Simulation summary

Within DD-PBE0 on HSE06 geometries, a pair made of Al replacing Si and a H interstitial defect in 4H-silicon carbide in P6_3mc (4H polytype, charge -1, spin 1/2, on the quasi-cubic site of Si, about Cs symmetry, nucleus: Si with 4 C at 1.87 to 1.91 Å and 1 H at 1.94 Å, 1.94 Å from the atom with the most spin, mean of 2 alike) (remark: this charge is never the stable one) is found to have a net spin within the atom's Voronoi cell of 0.016 electrons.

A pair made of a substitutional C dopant and a H interstitial defect in diamond cubic silicon in Fd-3m (charge 0, spin 1/2, about C3v symmetry, nucleus: Si with 4 Si at 2.31 to 2.35 Å, 2.31 Å from the atom with the most spin, mean of 3 alike) was studied in PBEsol on HSE06 geometries, where its net spin within the atom's Voronoi cell equals 0.021 electrons.

Within PBEsol on HSE06 geometries, Al on Si's site next to C on N's site in β-Si3N4 in P63/m (charge +1, spin 1/2, on the N site with 3 Si at a mean 1.73 Å, about C1 symmetry, nucleus: Si with 4 N at 1.67 to 1.96 Å, 2.86 Å from the atom with the most spin) is found to have a net spin within the atom's Voronoi cell of 0.018 electrons.

Within r2SCAN on HSE06 geometries, P replacing Al in α-aluminum oxide (charge -3, spin 1/2, about C1 symmetry, nucleus: P with 2 O at 1.87 to 1.94 Å, part of the defect and with the most spin) (remark: this charge is never the stable one) is found to have a net spin within the atom's Voronoi cell of 0.571 electrons.

A vacant Zr site in ordered Hf0.5Zr0.5O2 in Pc (polar orthorhombic phase, Hf and Zr in alternate (001) planes, charge -1, spin 1/2, about C1 symmetry, nucleus: Hf with 7 O at 2.02 to 2.24 Å, 4.57 Å from the atom with the most spin) was studied in PBEsol on HSE06 geometries (remark: the state is in doubt), where its net spin within the atom's Voronoi cell equals 0.001 electrons.

A pair made of F replacing O and P replacing Si in quartz (silicon dioxide) in P3_221 (charge -1, spin 1/2, about C1 symmetry, nucleus: Si with 4 O at 1.59 to 1.63 Å, 4.38 Å from the atom with the most spin) was studied in hybrid DFT (HSE06) (remark: this charge is never the stable one), where its net spin within the atom's Voronoi cell equals 0.007 electrons, its N_s↑ − N_s↓ in the atom's PAW sphere equals 0.004 electrons and its atomic p spin population ρ_p (PAW sphere) equals 0.004 electrons.

Within PBEsol on HSE06 geometries, a pair made of F replacing O and a H interstitial defect in m-hafnia (charge +1, spin 1/2, on the O site with 3 Hf at a mean 2.08 Å, about C1 symmetry, nucleus: F with 3 Hf at 2.15 to 2.26 Å and 1 O at 2.47 Å, part of the defect, 3.9 Å from the atom with the most spin) (remark: this charge is never the stable one) is found to have a net spin within the atom's Voronoi cell of 0.001 electrons.

A pair made of In replacing Zn and a vacant Zn site in zincite (zinc(II) oxide) (charge +1, spin 1, about Cs symmetry, nucleus: In with 4 O at 1.99 to 2.14 Å, part of the defect, 4.57 Å from the atom with the most spin) was studied in hybrid DFT (HSE06), where its net spin within the atom's Voronoi cell equals -0.001 electrons.

N replacing O in rutile stannic oxide (charge +2, spin 1/2, about C1 symmetry, nucleus: Sn with 6 O at 2.04 to 2.09 Å, 4.31 Å from the atom with the most spin) was studied in DD-PBE0 on HSE06 geometries (remark: this charge is never the stable one), where its net spin within the atom's Voronoi cell equals 0.000 electrons.

Co on Ga's site in InGaZnO4 in P2/m (Ga and Zn ordered in rows, charge +1, spin 3/2, about Cs symmetry, nucleus: Zn with 4 O at 1.97 to 2.01 Å, 3.36 Å from the atom with the most spin, mean of 2 alike) was studied in PBEsol on HSE06 geometries (remark: the ground state is unsure), where its net spin within the atom's Voronoi cell equals 0.015 electrons.

F on O's site in rutile TiO2 in P42/mnm (charge 0, spin 1/2, about Cs symmetry, nucleus: Ti with 6 O at 1.92 to 2.00 Å, 3.5 Å from the atom with the most spin) was studied in r2SCAN on HSE06 geometries, where its net spin within the atom's Voronoi cell equals 0.031 electrons.

Fe on Si's site in Si2N2O in Cmc21 (charge +1, spin 3/2, about C1 symmetry, nucleus: Si with 1 O at 1.61 Å and 3 N at 1.71 to 1.75 Å, 3.04 Å from the atom with the most spin) was studied in hybrid DFT (HSE06) (remark: the ground state is unsure), where its net spin within the atom's Voronoi cell equals 0.013 electrons, its N_s↑ − N_s↓ in the atom's PAW sphere equals 0.003 electrons, its atomic p spin population ρ_p (PAW sphere) equals 0.007 electrons and its d-orbital spin population in the atom's PAW sphere equals 0.002 electrons.